DFT results

We ran PBEsol on HSE06 geometries on Pt substituting for Ti (Pt$_{\mathrm{Ti}}$) in rutile TiO$_{2}$ (charge +1, spin 1/2, about C1 symmetry, nucleus: Pt with 6 O at 1.90 to 1.99 Å, part of the defect, 1.9 Å from the atom with the most spin) (remark: transition-metal guests' couplings missed their lab check; much of the isotropic part may be the PAW potential's error; the orbital term is left out, and may be large) and found that its A$_{iso}$(¹⁹⁵Pt) is -460 MHz.
We ran DD-PBE0 on HSE06 geometries on Pt on Si's site in zinc-blende SiGe (space group F-43m) (an ordered alloy, charge +1, spin 1/2, about C3v symmetry, nucleus: Pt with 4 Ge at 2.42 to 2.43 Å, part of the defect and with the most spin) (remark: transition-metal guests' couplings missed their lab check; sensitive to the k-mesh; much of the isotropic part may be the PAW potential's error; the orbital term is left out, and may be large) and found that its A$_{iso}$(¹⁹⁵Pt) is -141 MHz.